Simulation summary

crystal & symmetry & case & theory & remark & result & expt. \\
\hline
AlB₂N₃ & Cm & +1.2% equibiaxial strain in (001) & MS2 & - & harmonic mean of the directional hole effective masses 1.079 m₀ & - \\
In₃Ga₂AlP₆ & Cm & -1% axial strain in the [100] direction & r²SCAN & - & harmonic mean of the directional hole effective masses 0.237 m₀; energy difference ΔE with respect to the unstrained lattice 1.027 meV/atom; uniaxial stress (+ tensile, − compressive) -1.366 GPa & - \\
Ga₂CS & P3m1 & - & r²SCAN & - & harmonic mean of the directional hole effective masses 0.351 m₀ & - \\
In₂BN₃ & P3m1 & - & r²SCAN & - & harmonic mean of the directional hole effective masses 0.264 m₀ & - \\
Ti₃Pt₃Ge₂Si & I-4m2 & +4.5% equibiaxial strain in (001) & GGA-PBE & - & harmonic mean of the directional hole effective masses 0.654 m₀; energy difference ΔE with respect to the unstrained lattice 38.50 meV/atom; direction-averaged in-plane stress σip (positive for tension) 7.755 GPa & - \\
In₂SeS & P-3m1 & -0.5% equibiaxial strain in (0001) & PBEsol+D3(BJ) & - & harmonic mean of the directional hole effective masses 0.189 m₀; energy difference ΔE with respect to the unstrained lattice 0.355 meV/atom; direction-averaged in-plane stress σip (positive for tension) -0.448 GPa & - \\
ZnGeN2 & R-3m & +1% biaxial strain in the (10-10) plane & GGA-PBEsol & doubtful & harmonic mean of the directional hole effective masses 0.615 m₀ & - \\
gallium(III) phosphide & R-3m & -1% equibiaxial strain in (11-20) & PBE+D4 & - & harmonic mean of the directional hole effective masses 0.224 m₀; energy difference ΔE with respect to the unstrained lattice 2.254 meV/atom; direction-averaged in-plane stress σip (positive for tension) -1.866 GPa & unstrained GaP (F-43m): hole mass = 0.5 m_e (298 K) \\
α-PbO2-type titania & - & -3% [010] uniaxial strain, lateral dimensions fixed & GGA-PBE & - & harmonic mean of the directional hole effective masses 2.125 m₀; energy difference ΔE with respect to the unstrained lattice 9.404 meV/atom; uniaxial stress (+ tensile, − compressive) -9.345 GPa & unstrained TiO2 (anatase, I41/amd): hole mass = 0.8 m_e (298 K) \\
CSi₁₁ & C2 & - & r²SCAN+rVV10 & - & harmonic mean of the directional hole effective masses 0.246 m₀ & - \\
Cd₂ZnCl₆ & P-3m1 & +4.5% axial strain in the [11-20] direction & PBE+D3(BJ) & doubtful & harmonic mean of the directional hole effective masses 1.373 m₀ & - \\
WMoSe₂Te₂ & P3m1 & +0.75% equibiaxial strain in (0001) & DFT-LDA & - & harmonic mean of the directional hole effective masses 0.975 m₀ & - \\
silicon dioxide & Pccn & +1% equibiaxial strain in (100) & optB88-vdW & doubtful & harmonic mean of the directional hole effective masses 2.268 m₀ & - \\
Ga₈TeSe₇ & P3m1 & -2.4% equibiaxial strain in (0001) & PBEsol+D3 & - & harmonic mean of the directional hole effective masses 0.255 m₀ & - \\
zinc silicon nitride & R3m & at 15 GPa & MS2 & - & harmonic mean of the directional hole effective masses 0.674 m₀ & - \\
sodium chlorostannate & P4/mnc & - & GGA-PBE & - & harmonic mean of the directional hole effective masses 2.595 m₀ & - \\